glaserite-type thallium molybdate
functional: r2SCAN
formation energy from the elements: -1.7 eV per atom

orthorhombic dysprosium aluminate
functional: r2SCAN0
remark: 4f moments left out
magnetic moment: 0.0 μB/atom

orthorhombic Y5Hg2Te2 (space group Cmce, orthorhombic)
functional: r2SCAN+rVV10
mean atomic volume: 28 Å³/atom

orthorhombic Cu3AsSe2S2 (space group Pmn2_1, orthorhombic)
functional: Boltzmann equation in r2SCAN
remark: without scattering by electrons
lattice thermal conductivity anisotropy κ_max/κ_min at 300 K (r2SCAN): 1.23
κ_lat along the lowest-conductivity axis (T = 300 K, r²SCAN): 2.31 W/mK
directionally averaged lattice thermal conductivity κ_L at 300 K from the r2SCAN phonon BTE: 2.65 W/mK

Ti3Re2Pd (space group P4/mmm)
functional: r2SCAN
shear modulus: 86 GPa
Young's modulus E: 227 GPa

tetragonal CsCuMgS2 (space group I-4m2, tetragonal), bands: hse06, direction: fastest, kelvin: 300, field: 100, length: 50
functional: ensemble Monte Carlo (on r2SCAN's valleys corrected by HSE06)
average electron transit velocity for the first 50 nm traveled in a 100 kV/cm field: 0.988 10⁷ cm/s
electron mobility parallel to the electric field (Monte Carlo): 120 cm2/V·s

V3Sn (space group Pm-3n)
functional: r2SCAN
magnetic moment: 0.0 μB/atom

pyrochlore terbium pyrogermanate
functional: HSE06
remark: 4f levels left out
theoretical band-gap energy: 5.0 eV

tetragonal RbLiZnO2 (space group I-4m2, tetragonal), (001) facet
functional: r2SCAN+rVV10
surface energy γ: 0.6 J/m²

MgHfN2 (space group I41/amd)
functional: r2SCAN+rVV10
mean atomic volume: 11 Å³/atom

orthorhombic Ba2SrIr (space group Immm, orthorhombic)
functional: r2SCAN+rVV10
magnetic moment: 0.0 μB/atom

monoclinic NaSbI4 (space group P2/c, monoclinic), (100) facet
functional: r2SCAN+rVV10
surface energy γ: 0.1 J/m²

LiMgAg3 (space group P21/m), (20-1) surface
functional: r2SCAN
WF: 4.0 eV

spinel LiTi2O4 (space group Fd-3m, cubic)
functional: r2SCAN
shear modulus: 74 GPa
Young's modulus E: 189 GPa

orthorhombic GdMgGaO4 (space group Pnma, orthorhombic)
functional: r2SCAN
formation energy from the elements: -2.9 eV per atom

anti-Th3P4-type Y4Sb3
functional: r2SCAN+rVV10
formation energy from the elements: -1.2 eV per atom